{"compound": "Ta2MnLi2O7", "space_group": "Cmcm", "method": "r²SCAN", "largest local magnetic moment (spin contribution) [μB]": 4.560}